Relaxed structures from a DFT study of Si on Hf's site in HfO2 (Pca21)

They can include metastable forms and reference structures, such as a clean host or a free molecule. Learned potentials proposed many of the starting structures, and made any amorphous part.

A periodic cell (Hf47O96Si, charge -2), relaxed in HSE06:
144
Lattice="-5.2461 -10.0602 5.0588 -5.2461 5.0301 -10.1176 5.2461 -5.0301 -10.1176" pbc="T T T"
Hf -0.178 -1.123 -17.762
O -1.398 -4.833 -16.436
O -1.398 0.216 -16.403
O -0.703 -2.155 -15.891
Hf -2.435 -6.181 -15.158
Hf 0.172 -3.841 -15.187
Hf -2.442 -1.164 -15.173
O -3.834 -5.194 -13.915
O -1.215 -4.828 -13.906
O -3.827 -0.177 -13.902
O -1.21 0.185 -13.895
O -4.517 -7.833 -13.516
O -1.92 -7.21 -13.374
O -4.55 -2.85 -13.369
O 0.689 -2.855 -13.38
O -1.93 -2.164 -13.358
Hf -2.822 -8.93 -12.684
Hf -5.431 -6.207 -12.66
Hf -0.188 -6.21 -12.645
Hf 2.432 -3.884 -12.646
Hf -2.808 -3.845 -12.64
Hf -0.172 -1.172 -12.649
Hf -2.804 1.194 -12.617
O 3.593 -5.099 -11.54
O -4.052 -10.235 -11.359
O -1.428 -9.872 -11.389
O -4.064 -5.209 -11.388
O 1.093 -5.173 -11.381
O -1.47 -4.857 -11.381
O -4.039 -0.215 -11.377
O -1.4 0.178 -11.387
O -3.366 -7.877 -10.89
O -5.947 -7.195 -10.861
O -0.713 -2.175 -10.854
O -0.728 -7.207 -10.829
O -3.341 -2.864 -10.826
O 1.954 -2.87 -10.821
O -5.957 -2.18 -10.837
O -3.27 2.057 -10.729
Hf -2.454 -11.233 -10.103
Hf -5.091 -8.884 -10.11
Hf 0.172 -8.884 -10.123
Hf -2.482 -6.218 -10.128
Hf 2.781 -6.191 -10.075
Hf -5.094 -3.864 -10.11
Hf 0.135 -3.857 -10.109
Hf -2.459 -1.168 -10.122
Hf -5.07 1.165 -10.081
O -1.215 -9.868 -8.858
O -3.854 -5.226 -8.859
O 1.317 -5.248 -8.858
O -1.252 -4.838 -8.856
O -1.21 0.171 -8.868
O -3.835 -10.241 -8.847
O -6.474 -4.859 -8.848
O 3.853 -4.914 -8.766
O -3.837 -0.228 -8.839
O -6.457 0.143 -8.845
O -1.916 -12.216 -8.251
O -4.532 -7.879 -8.311
O 0.698 -7.9 -8.301
O 3.362 -7.286 -8.319
O -7.145 -7.221 -8.333
O -1.924 -7.2 -8.313
O -4.545 -2.882 -8.297
O 0.71 -2.861 -8.323
O -7.157 -2.202 -8.296
O -1.915 -2.183 -8.325
O -4.552 2.133 -8.262
Hf -0.156 -11.224 -7.59
Hf -2.795 -8.885 -7.582
Hf 2.458 -8.897 -7.581
Hf -5.419 -6.194 -7.58
Hf -0.18 -6.199 -7.591
Hf -8.071 -3.92 -7.56
Hf -2.793 -3.864 -7.591
Hf 2.456 -3.891 -7.613
Hf -5.418 -1.196 -7.571
Hf -0.168 -1.18 -7.601
Hf -2.803 1.17 -7.589
O -8.975 -5.528 -6.508
O -4.036 -10.248 -6.327
O 1.234 -10.231 -6.329
O -1.415 -9.841 -6.33
O -3.997 -5.236 -6.324
O 1.221 -5.22 -6.322
O -6.564 -4.775 -6.309
O -1.396 -4.836 -6.324
O -4.028 -0.189 -6.318
O -1.399 0.187 -6.34
O -3.326 -7.892 -5.773
O 1.92 -7.883 -5.772
O -5.946 -7.2 -5.798
O -0.703 -7.197 -5.776
O -3.328 -2.856 -5.794
O 1.917 -2.864 -5.759
O -8.587 -2.837 -5.765
O -0.698 -2.174 -5.809
O -3.309 2.16 -5.753
O -5.939 -2.145 -5.744
O -0.578 -12.041 -5.648
Si 0.301 -13.447 -5.082
Hf -5.081 -8.883 -5.061
Hf 0.172 -8.887 -5.064
Hf -7.708 -6.195 -5.056
Hf -2.443 -6.2 -5.055
Hf -5.059 -3.858 -5.057
Hf -2.446 -11.237 -5.046
Hf 0.183 -3.835 -5.033
Hf -2.433 -1.175 -5.049
O -3.834 -10.242 -3.813
O -1.216 -9.847 -3.784
O -3.824 -5.211 -3.794
O -6.443 -4.853 -3.792
O -1.201 -4.86 -3.796
O -3.846 -0.21 -3.795
O -1.213 0.205 -3.822
O -9.014 -5.336 -3.706
O -4.531 -7.889 -3.257
O -1.885 -2.226 -3.317
O -1.939 -12.203 -3.218
O -7.117 -7.246 -3.212
O -1.921 -7.197 -3.245
O -4.541 -2.863 -3.234
O 0.706 -2.852 -3.215
Hf -2.795 -8.886 -2.534
Hf -5.421 -6.211 -2.517
Hf -0.173 -6.199 -2.523
Hf -2.785 -3.845 -2.521
Hf -0.169 -1.127 -2.434
O -4.033 -10.251 -1.301
O -1.419 -9.866 -1.26
O -4.039 -5.223 -1.259
O -1.418 -4.854 -1.257
O -3.332 -7.888 -0.735
O -5.944 -7.178 -0.684
O -3.343 -2.859 -0.73
O -0.673 -2.196 -0.682
Hf -2.461 -11.239 -0.006
Hf -5.078 -8.897 -0.009
Hf -2.451 -6.223 0.019
O -3.849 -10.208 1.189
O -3.84 -5.222 1.264
O -4.54 -7.881 1.818

A periodic cell (Hf47O96Si), relaxed in HSE06:
144
Lattice="-5.2461 -10.0602 5.0588 -5.2461 5.0301 -10.1176 5.2461 -5.0301 -10.1176" pbc="T T T"
O -0.85 -0.145 -18.845
Si -0.338 -1.341 -17.577
O -1.432 -4.842 -16.409
O -1.502 0.152 -16.445
O -0.694 -2.136 -16.031
Hf -2.466 -6.219 -15.158
Hf 0.14 -3.83 -15.158
Hf -2.501 -1.157 -15.173
Hf -5.031 -8.932 -15.108
O -3.832 -5.2 -13.901
O -1.21 -4.842 -13.891
O -3.838 -0.173 -13.882
O -1.226 0.188 -13.926
O -4.517 -7.839 -13.375
O -1.897 -7.215 -13.385
O -4.537 -2.85 -13.354
O 0.705 -2.848 -13.366
O -1.893 -2.202 -13.432
Hf -2.772 -8.896 -12.659
Hf -0.193 -1.172 -12.656
Hf -5.415 -6.209 -12.644
Hf -0.163 -6.195 -12.629
Hf -2.789 -3.856 -12.635
Hf 2.442 -3.863 -12.606
Hf -2.803 1.197 -12.624
O -4.297 -10.358 -11.676
O -1.466 -9.917 -11.372
O -4.04 -5.238 -11.37
O 1.197 -5.213 -11.352
O -1.431 -4.859 -11.362
O -1.426 0.18 -11.389
O 3.816 -4.826 -11.277
O -4.054 -0.164 -11.341
O -5.999 -7.242 -10.88
O -3.337 -2.837 -10.85
O -0.737 -2.171 -10.85
O -3.364 -7.964 -10.833
O -0.733 -7.231 -10.85
O 1.884 -2.836 -10.848
O -5.964 -2.171 -10.828
O -3.337 2.181 -10.806
Hf -5.125 -8.97 -10.23
Hf -2.438 -11.274 -10.096
Hf 0.171 -8.879 -10.089
Hf -2.47 -6.245 -10.112
Hf -5.07 -3.847 -10.114
Hf 0.168 -3.842 -10.101
Hf -2.472 -1.143 -10.092
Hf -5.091 1.224 -10.075
Hf 2.867 -6.224 -10.008
O -3.862 -10.257 -8.963
O -6.443 -4.847 -8.859
O -1.209 0.202 -8.861
O -1.209 -9.879 -8.843
O -3.819 -5.202 -8.85
O 1.506 -5.155 -8.819
O -1.191 -4.859 -8.843
O -3.842 -0.054 -8.81
O -6.456 0.221 -8.816
O -4.545 -7.896 -8.359
O -1.922 -12.229 -8.296
O 0.737 -7.846 -8.316
O -7.173 -7.186 -8.301
O -1.909 -7.21 -8.312
O -4.526 -2.817 -8.332
O 0.678 -2.84 -8.289
O -7.154 -2.163 -8.31
O -1.933 -2.154 -8.314
O -4.62 2.459 -8.217
O 3.385 -7.176 -8.147
Hf -0.163 -11.25 -7.556
Hf -2.819 -8.894 -7.629
Hf -5.395 -6.224 -7.597
Hf -0.174 -6.198 -7.561
Hf -8.046 -3.852 -7.579
Hf -2.792 -3.846 -7.581
Hf -5.424 -1.165 -7.558
Hf -0.19 -1.147 -7.59
Hf 2.445 -8.892 -7.547
Hf 2.422 -3.806 -7.502
Hf -2.819 1.268 -7.542
O -4.038 -10.245 -6.377
O -9.292 -5.218 -6.373
O 1.196 -10.221 -6.308
O -1.421 -9.861 -6.326
O -4.033 -5.21 -6.319
O 1.154 -5.194 -6.286
O -6.642 -4.825 -6.326
O -1.433 -4.828 -6.305
O -4.07 -0.153 -6.298
O -1.44 0.215 -6.327
O -0.704 -12.241 -5.782
O -3.323 -7.888 -5.813
O 1.899 -7.882 -5.761
O -5.925 -7.219 -5.814
O -0.707 -7.191 -5.78
O -8.601 -2.812 -5.848
O -3.334 -2.828 -5.799
O 1.877 -2.831 -5.758
O -5.954 -2.168 -5.777
O -0.723 -2.141 -5.776
O -3.335 2.158 -5.726
Hf -2.434 -11.242 -5.08
Hf -5.066 -8.895 -5.075
Hf -7.655 -6.193 -5.069
Hf -2.474 -1.149 -5.052
Hf 0.154 -8.879 -5.039
Hf -2.46 -6.21 -5.048
Hf -5.058 -3.849 -5.044
Hf 0.125 -3.829 -5.025
O -8.792 -4.964 -3.999
O -3.828 -10.256 -3.817
O -1.218 -9.896 -3.788
O -3.775 -5.198 -3.773
O -6.322 -4.87 -3.773
O -1.202 -4.84 -3.763
O -3.845 -0.17 -3.777
O -1.222 0.209 -3.761
O -1.888 -12.313 -3.313
O -4.519 -7.881 -3.288
O -7.144 -7.189 -3.257
O -1.897 -7.215 -3.258
O -1.918 -2.164 -3.271
O -4.513 -2.837 -3.234
O 0.701 -2.838 -3.235
Hf -2.794 -8.888 -2.537
Hf -5.38 -6.209 -2.514
Hf -0.17 -6.198 -2.499
Hf -2.777 -3.829 -2.495
Hf -0.181 -1.161 -2.519
O -4.039 -10.234 -1.282
O -1.415 -9.871 -1.263
O -4.049 -5.187 -1.244
O -1.414 -4.84 -1.23
O -0.728 -2.197 -0.762
O -3.341 -7.865 -0.749
O -5.956 -7.221 -0.727
O -3.306 -2.842 -0.658
Hf -2.447 -11.214 0.015
Hf -5.073 -8.889 0.005
Hf -2.458 -6.203 0.024
O -3.838 -10.236 1.243
O -3.833 -5.206 1.285
O -4.531 -7.872 1.769

A periodic cell (Hf47O96Si), relaxed in HSE06:
144
Lattice="-5.2461 -10.0602 5.0588 -5.2461 5.0301 -10.1176 5.2461 -5.0301 -10.1176" pbc="T T T"
Hf -0.19 -1.147 -17.708
O -1.434 -4.828 -16.423
O -1.44 0.215 -16.446
O -0.723 -2.14 -15.895
Hf -2.46 -6.21 -15.167
Hf -2.474 -1.149 -15.17
Hf 0.125 -3.828 -15.143
O -3.775 -5.197 -13.891
O -1.202 -4.839 -13.882
O -3.845 -0.17 -13.895
O -1.222 0.209 -13.88
O -4.519 -7.881 -13.407
O -1.898 -7.215 -13.377
O -4.513 -2.836 -13.352
O 0.701 -2.837 -13.354
O -1.918 -2.164 -13.39
Hf -2.794 -8.888 -12.656
Hf -5.38 -6.209 -12.633
Hf -0.17 -6.198 -12.618
Hf -2.778 -3.829 -12.614
Hf 2.443 -3.833 -12.625
Hf -0.181 -1.16 -12.638
Hf -2.804 1.167 -12.607
O -4.039 -10.234 -11.4
O -1.415 -9.87 -11.382
O -4.05 -5.186 -11.363
O 3.82 -4.85 -11.39
O -4.049 -0.182 -11.353
O 1.192 -5.194 -11.342
O -1.414 -4.84 -11.348
O -1.431 0.204 -11.278
O -3.342 -7.865 -10.867
O -5.979 -2.2 -10.851
O -0.729 -2.196 -10.88
O -5.956 -7.22 -10.845
O -0.718 -7.2 -10.829
O -3.306 -2.842 -10.777
O 1.909 -2.849 -10.807
O -3.363 2.195 -10.849
Hf -2.448 -11.214 -10.103
Hf -5.074 -8.888 -10.114
Hf 0.176 -8.877 -10.115
Hf -2.458 -6.202 -10.095
Hf 2.774 -6.173 -10.093
Hf -5.075 -3.848 -10.09
Hf 0.155 -3.805 -10.076
Hf -5.078 1.188 -10.102
Hf -2.38 -1.193 -10.009
O -3.838 -10.235 -8.876
O -1.197 -9.877 -8.86
O 4.037 -4.828 -8.862
O -3.833 -5.206 -8.833
O 1.404 -5.083 -8.811
O -6.455 -4.848 -8.844
O -1.21 -4.809 -8.817
O -3.74 -0.124 -8.82
O -6.437 0.171 -8.844
O -0.85 -0.145 -8.728
O -1.928 -12.216 -8.302
O -4.531 -7.871 -8.349
O 0.72 -7.847 -8.333
O -7.168 -7.198 -8.297
O -1.908 -7.192 -8.311
O 3.313 -7.183 -8.315
O -4.509 -2.815 -8.317
O -7.155 -2.18 -8.313
O -4.568 2.19 -8.29
O 0.625 -2.57 -8.217
O -1.862 -2.145 -8.147
Hf -0.149 -11.254 -7.598
Hf -2.8 -8.882 -7.58
Hf 2.454 -8.876 -7.582
Hf -5.409 -6.219 -7.557
Hf -0.178 -6.195 -7.559
Hf -8.066 -3.863 -7.63
Hf -5.42 -1.167 -7.562
Hf -2.801 -3.862 -7.548
Hf 2.427 -3.761 -7.543
Si -0.339 -1.34 -7.46
Hf -2.825 1.225 -7.503
O -4.046 -10.247 -6.374
O -9.284 -5.215 -6.378
O 1.213 -10.24 -6.32
O -1.396 -9.854 -6.327
O -4.05 -5.19 -6.309
O 1.176 -5.183 -6.299
O -6.667 -4.83 -6.327
O -1.432 -4.842 -6.292
O -4.093 -0.163 -6.287
O -1.503 0.153 -6.329
O -0.694 -2.136 -5.914
O -0.679 -12.249 -5.815
O 1.912 -7.857 -5.8
O -3.355 -7.842 -5.849
O -5.951 -7.211 -5.783
O -0.708 -7.198 -5.778
O -8.57 -2.857 -5.813
O -3.348 -2.851 -5.762
O -5.953 -2.161 -5.78
O -3.369 2.199 -5.759
O 1.911 -2.871 -5.727
Hf 0.18 -13.925 -5.076
Hf -2.409 -11.222 -5.07
Hf -7.681 -6.211 -5.081
Hf -2.502 -1.157 -5.056
Hf -5.031 -8.931 -4.991
Hf 0.188 -8.879 -5.045
Hf -2.466 -6.219 -5.041
Hf -5.092 -3.848 -5.04
Hf 0.139 -3.83 -5.041
O -3.546 -9.994 -4
O -1.076 -9.9 -3.774
O -9.074 -5.225 -3.818
O -3.832 -5.199 -3.784
O -6.464 -4.865 -3.789
O -1.21 -4.841 -3.774
O -3.838 -0.173 -3.765
O -1.226 0.189 -3.809
O -1.898 -12.219 -3.257
O -4.517 -7.838 -3.258
O -7.135 -7.283 -3.314
O -1.898 -7.214 -3.269
O -1.894 -2.202 -3.315
O -4.538 -2.849 -3.237
O 0.705 -2.847 -3.249
Hf -2.772 -8.895 -2.542
Hf -5.415 -6.208 -2.528
Hf -0.164 -6.194 -2.513
Hf -2.789 -3.856 -2.518
Hf -0.193 -1.172 -2.54
O -4.298 -10.357 -1.559
O -1.466 -9.916 -1.255
O -4.04 -5.238 -1.253
O -1.431 -4.859 -1.245
O -5.999 -7.241 -0.763
O -3.364 -7.964 -0.716
O -3.337 -2.837 -0.733
O -0.737 -2.171 -0.734
Hf -5.125 -8.97 -0.113
Hf -2.438 -11.273 0.021
Hf -2.47 -6.245 0.004
O -3.863 -10.256 1.153
O -3.819 -5.202 1.267
O -4.545 -7.896 1.758

A periodic cell (Hf47O96Si, charge -1, net moment 1 μB), relaxed in HSE06:
144
Lattice="-5.2461 -10.0602 5.0588 -5.2461 5.0301 -10.1176 5.2461 -5.0301 -10.1176" pbc="T T T"
O -0.879 -0.128 -18.856
Si -0.333 -1.325 -17.593
O -1.423 -4.839 -16.41
O -1.528 0.158 -16.434
O -0.691 -2.125 -16.039
Hf -2.464 -6.223 -15.167
Hf 0.151 -3.81 -15.151
Hf -2.503 -1.164 -15.176
Hf -5.028 -8.928 -15.12
O -3.827 -5.206 -13.908
O -1.21 -4.854 -13.893
O -3.836 -0.185 -13.878
O -1.23 0.186 -13.927
O -4.503 -7.844 -13.386
O -1.9 -7.233 -13.386
O -4.532 -2.858 -13.355
O -1.884 -2.212 -13.443
O 0.692 -2.877 -13.333
Hf -2.775 -8.929 -12.656
Hf -0.18 -1.173 -12.67
Hf -5.405 -6.224 -12.646
Hf -0.173 -6.214 -12.631
Hf -2.783 -3.862 -12.641
Hf 2.432 -3.896 -12.586
Hf -2.799 1.19 -12.631
O -4.357 -10.311 -11.753
O -1.421 -9.943 -11.36
O -4.033 -5.244 -11.376
O -1.43 -4.87 -11.363
O -1.423 0.175 -11.393
O 1.194 -5.233 -11.348
O 3.814 -4.847 -11.284
O -4.048 -0.171 -11.33
O -5.984 -7.251 -10.879
O -3.329 -2.837 -10.855
O -0.732 -2.172 -10.85
O -3.353 -7.982 -10.838
O -0.732 -7.246 -10.838
O 1.889 -2.863 -10.817
O -5.96 -2.178 -10.833
O -3.34 2.186 -10.836
Hf -5.114 -9.004 -10.244
Hf 0.171 -8.926 -10.094
Hf -2.465 -6.263 -10.109
Hf -5.061 -3.852 -10.122
Hf 0.163 -3.846 -10.104
Hf -2.464 -1.138 -10.083
Hf -5.07 1.229 -10.061
Hf -2.258 -11.299 -9.984
Hf 2.858 -6.24 -10.015
O -3.871 -10.282 -8.982
O -3.824 -5.195 -8.863
O -6.441 -4.849 -8.869
O -1.177 0.188 -8.863
O -1.272 -9.717 -8.769
O 1.499 -5.169 -8.824
O -1.193 -4.852 -8.846
O -3.805 -0.022 -8.789
O -6.437 0.216 -8.818
O -4.546 -7.895 -8.377
O 0.744 -7.842 -8.32
O -7.172 -7.191 -8.307
O -1.944 -7.157 -8.276
O 0.676 -2.859 -8.285
O -4.518 -2.806 -8.344
O -7.145 -2.158 -8.31
O -1.927 -2.165 -8.319
O -1.95 -12.228 -8.175
O 3.392 -7.176 -8.156
O -4.613 2.473 -8.219
Hf -0.174 -11.231 -7.611
Hf -2.838 -8.891 -7.63
Hf -5.39 -6.228 -7.611
Hf -0.178 -6.209 -7.569
Hf -8.048 -3.851 -7.597
Hf -2.788 -3.857 -7.59
Hf -5.407 -1.154 -7.554
Hf -0.186 -1.164 -7.592
Hf 2.452 -8.891 -7.547
Hf 2.424 -3.822 -7.517
Hf -2.782 1.312 -7.484
O -4.032 -10.256 -6.382
O -9.293 -5.217 -6.39
O 1.215 -10.226 -6.323
O -1.412 -9.863 -6.305
O -4.03 -5.215 -6.333
O 1.15 -5.204 -6.289
O -6.633 -4.823 -6.341
O -1.434 -4.83 -6.304
O -4.071 -0.139 -6.286
O -1.45 0.145 -6.333
O -8.583 -2.823 -5.858
O -0.687 -12.251 -5.766
O -3.321 -7.892 -5.807
O 1.901 -7.887 -5.764
O -5.917 -7.227 -5.837
O -0.697 -7.197 -5.775
O -3.337 -2.832 -5.811
O 1.879 -2.839 -5.765
O -5.944 -2.166 -5.779
O -0.721 -2.163 -5.77
O -3.324 2.178 -5.683
Hf -2.41 -11.261 -5.089
Hf -5.059 -8.906 -5.08
Hf 0.157 -8.901 -5.054
Hf -7.654 -6.193 -5.102
Hf -2.451 -6.221 -5.055
Hf -5.057 -3.856 -5.054
Hf 0.129 -3.841 -5.031
Hf -2.481 -1.164 -5.049
O -8.788 -4.972 -4.021
O -3.811 -10.27 -3.824
O -1.206 -9.903 -3.782
O -3.771 -5.201 -3.794
O -6.324 -4.871 -3.782
O -1.197 -4.849 -3.764
O -3.851 -0.19 -3.772
O -1.224 0.209 -3.767
O -1.885 -12.315 -3.3
O -4.49 -7.886 -3.321
O -7.142 -7.198 -3.333
O -1.89 -7.22 -3.257
O -1.917 -2.175 -3.266
O -4.511 -2.85 -3.239
O 0.701 -2.852 -3.239
Hf -5.378 -6.231 -2.551
Hf -2.783 -8.903 -2.55
Hf -0.162 -6.206 -2.5
Hf -2.775 -3.847 -2.498
Hf -0.179 -1.171 -2.526
O -4.032 -10.245 -1.293
O -1.408 -9.879 -1.267
O -4.035 -5.232 -1.264
O -1.406 -4.847 -1.23
O -6.011 -7.391 -0.927
O -0.724 -2.204 -0.758
O -3.333 -7.88 -0.749
O -3.309 -2.866 -0.669
Hf -2.435 -11.232 0.005
Hf -5.056 -8.912 -0.005
Hf -2.451 -6.212 0.018
O -3.833 -10.265 1.232
O -3.814 -5.187 1.273
O -4.517 -7.896 1.751

A periodic cell (Hf47O96Si), relaxed in HSE06:
144
Lattice="-5.2461 -10.0602 5.0588 -5.2461 5.0301 -10.1176 5.2461 -5.0301 -10.1176" pbc="T T T"
Hf -0.156 -1.174 -17.7
O -1.386 -4.977 -16.411
O -1.406 0.175 -16.439
O -0.711 -2.208 -15.919
Hf 0.179 -3.869 -15.164
Hf -2.45 -1.183 -15.173
Hf -2.438 -6.278 -15.125
O -3.845 -5.225 -13.944
O -1.225 -4.809 -13.897
O -3.834 -0.193 -13.908
O -1.207 0.163 -13.916
O -4.538 -7.871 -13.388
O -4.559 -2.869 -13.379
O 0.696 -2.867 -13.366
O -1.925 -2.171 -13.361
O -1.953 -7.117 -13.252
Hf -5.431 -6.191 -12.67
Hf -2.813 -3.855 -12.66
Hf -2.799 -8.841 -12.648
Hf -0.194 -6.11 -12.59
Hf 2.454 -3.839 -12.636
Hf -0.175 -1.178 -12.64
Hf -2.786 1.177 -12.647
O -1.384 -9.848 -11.473
O -4.026 -10.239 -11.392
O -4.036 -5.221 -11.413
O 1.206 -5.197 -11.353
O -1.419 -4.811 -11.361
O 3.812 -4.845 -11.38
O -4.035 -0.184 -11.365
O -1.418 0.175 -11.38
O -5.961 -7.211 -10.883
O -3.336 -2.849 -10.854
O -3.329 2.192 -10.855
O -3.327 -7.896 -10.829
O -0.687 -7.172 -10.797
O 1.907 -2.847 -10.837
O -5.945 -2.168 -10.823
O -0.708 -2.159 -10.802
Hf -2.432 -11.218 -10.155
Hf -5.081 -8.877 -10.102
Hf 0.197 -8.877 -10.132
Hf -2.452 -6.203 -10.107
Hf 2.801 -6.207 -10.1
Hf -5.073 -3.873 -10.136
Hf 0.164 -3.84 -10.077
Hf -2.462 -1.186 -10.093
Hf -5.066 1.177 -10.106
O -3.829 -10.26 -8.867
O -1.204 -9.875 -8.907
O -3.842 -5.192 -8.905
O -6.464 -4.841 -8.918
O 1.421 -5.212 -8.837
O 4.057 -4.857 -8.85
O -1.226 -4.846 -8.829
O -3.836 -0.186 -8.822
O -6.426 0.169 -8.823
O -1.221 0.213 -8.839
O -7.155 -7.248 -8.382
O -1.919 -12.233 -8.347
O -4.54 -7.897 -8.309
O 0.727 -7.904 -8.302
O -1.912 -7.204 -8.307
O 3.347 -7.222 -8.305
O -4.539 -2.88 -8.285
O 0.696 -2.861 -8.285
O -7.144 -2.173 -8.257
O -1.957 -2.175 -8.25
O -4.505 2.187 -8.315
Hf -0.168 -11.231 -7.61
Hf -2.802 -8.884 -7.595
Hf 2.473 -8.918 -7.571
Hf -5.423 -6.179 -7.564
Hf -0.164 -6.212 -7.583
Hf -8.048 -3.885 -7.608
Hf 2.458 -3.851 -7.574
Hf -5.38 -1.204 -7.568
Hf -0.203 -1.178 -7.573
Hf -2.763 1.217 -7.589
Hf -2.856 -3.927 -7.528
O -6.796 -5.011 -6.49
O -1.399 -9.88 -6.362
O -3.894 -5.414 -6.435
O -4.033 -10.262 -6.337
O 1.217 -10.26 -6.349
O -9.345 -5.201 -6.328
O 1.231 -5.238 -6.315
O -1.371 -4.818 -6.303
O -4.017 -0.228 -6.301
O -1.429 0.185 -6.316
O -0.716 -12.233 -5.809
O 1.938 -7.918 -5.775
O -5.945 -7.232 -5.788
O -0.706 -7.194 -5.781
O -8.569 -2.872 -5.789
O 1.888 -2.852 -5.796
O -0.776 -2.193 -5.761
O -3.328 2.169 -5.786
O -3.286 -7.958 -5.74
O -3.506 -3.006 -5.546
O -5.875 -2.389 -5.495
Hf 0.16 -13.908 -5.064
Hf -2.46 -11.218 -5.073
Hf -5.066 -8.891 -5.068
Hf 0.171 -8.899 -5.089
Hf -7.689 -6.178 -5.112
Hf -2.477 -6.188 -5.087
Hf 0.174 -3.871 -5.054
Hf -2.47 -1.193 -5.034
Si -4.947 -3.538 -4.619
O -6.259 -4.619 -3.995
O -3.877 -5.005 -3.909
O -3.852 -10.249 -3.794
O -1.229 -9.856 -3.825
O -9.021 -5.18 -3.809
O -1.211 -4.843 -3.775
O -3.85 -0.188 -3.771
O -1.238 0.175 -3.809
O -1.92 -12.236 -3.279
O -4.525 -7.83 -3.284
O -7.141 -7.099 -3.26
O -1.955 -7.153 -3.213
O 0.69 -2.868 -3.245
O -4.566 -2.809 -3.16
O -1.941 -2.158 -3.224
Hf -5.391 -6.122 -2.621
Hf -2.808 -8.872 -2.541
Hf -0.167 -6.212 -2.521
Hf -2.73 -3.864 -2.505
Hf -0.175 -1.172 -2.532
O -4.059 -10.236 -1.275
O -1.414 -9.871 -1.305
O -4.003 -5.224 -1.314
O -1.397 -4.843 -1.237
O -5.945 -7.182 -0.779
O -3.318 -7.904 -0.703
O -3.314 -2.861 -0.714
O -0.709 -2.179 -0.72
Hf -2.45 -11.231 -0.012
Hf -5.097 -8.867 -0.013
Hf -2.436 -6.229 0.018
O -3.819 -5.214 1.24
O -3.854 -10.268 1.251
O -4.556 -7.887 1.783
